Simulation summary

We ran HSE06-D3(BJ)//r2SCAN+rVV10 on the reaction Al-O-H* + Sn(NMe2)4 → Al-O-Sn(NMe2)3* + HNMe2 (next cycle's ligand exchange; following O-H* + AlMe3 → O-AlMe2* + CH4 and then O-AlMe2* + H2O → O-AlMe(OH)* + CH4 and then O-AlMe(OH)* + H2O → O-Al(OH)2* + CH4; the grafted Al is bonded to one O and one OH of the surface) on α-cristobalite SiO2(101) with 4.9 single silanols per nm² (1.63 nm² cell) (remark: r2SCAN+rVV10 missed its lab check on barriers; a barrierless path may exist; a lower path may exist; the starting surface has a lower form) and found that its activation energy Ea measured from the adsorbed state is 0.27 eV, its barrier height measured from the separated reactants is -1.36 eV, its reverse activation energy relative to the adsorbed products is 0.61 eV and its effective barrier with desorption included (largest climb from any state to a later one along the reaction path) is 0.69 eV.